Crystal  Symmetry  Case  Method  Remark  Theoretical band gap [eV]  expt.
tetragonal MoW$_3$O$_{12}$  I4mm  at a pressure of 9 GPa  HSE06  -  1.5  -
tetragonal GaNi$_6$Ta  P4/mmm  -  LAK  -  0.0  -
trigonal Pt$_2$TiS$_3$Se$_3$  P3m1  under biaxial strain of +1.6% in the (0001) plane, other dimensions fixed  HSE06+D3  -  0.8  -
monoclinic TaAl$_2$C$_2$  C2/m  chemically ordered, C2/m  HSE12s  -  0.0  -
trigonal Pb$_2$BaTe$_3$  P-3m1  (0001)-plane biaxial strain: +1%  GW (G₀W₀@HSE06)  -  1.9  -
SiSn  P-3m1  +2% uniaxial strain along [11-20], other dimensions held  PBE0  doubtful  1.3  -
tetragonal RbCsH$_2$Cl$_4$  I422  -  HSE06  -  6.6  -
monoclinic AlScLu$_2$O$_6$  C2/m  +1.5% strain applied along the [010] axis  DD-r2SCANH  -  6.6  -
delafossite CuYO$_2$  R-3m  (0001)-plane biaxial strain: +1%  HSE06  -  3.9  unstrained CuYO2 (phase not stated): optical gap 3.5 eV
C8H10N2  P21/c  -  HISS  -  8.4  -
rhombohedral ZnHg$_2$MgTe$_4$  R3m  -  PBEsol  -  0.0  -
monoclinic W$_2$Zr$_2$N$_3$  C2/m  +0.8% strain applied along the [100] axis  HISS  -  0.0  -
orthorhombic Cu$_3$NiCo  Imm2  at a pressure of 5 GPa  r2SCAN  -  0.0  -
monoclinic HgAg$_2$SiSe$_3$Te  Cm  -  HSE06  -  0.8  -
hexagonal Al$_3$NiPdPtZr$_3$  P-62c  -  LDA  -  0.0  -
monoclinic Ni$_2$Ir$_3$Mo  C2/m  -  r2SCAN  -  0.0  -
orthorhombic In$_6$Mg$_2$SrBa  C222  -  HSE06  -  0.0  -
Ag3Cu3Pt  Cmcm  -  optPBE-vdW  -  0.0  -
tetragonal GaCoHf$_4$  P4/mcc  -  r2SCAN  -  0.0  -
orthorhombic Co$_2$FeMnGe$_2$  Pmc2$_1$  -  LDA  -  0.0  -
tetragonal Sn$_4$CoFe$_4$  I4/m  -  r2SCAN  -  0.0  -
cubic Sc$_3$GeN  Pm-3m  at a pressure of 12 GPa  HSE06  -  0.0  -
monoclinic Al$_5$PAs$_3$Sb  C2  C2-ordered, unlike-pair fraction 50%  DD-RSH-CAM  -  1.9  -
cubic GaCoRuTa  F-43m  (111)-plane biaxial strain: -1%  HSE06  -  0.0  -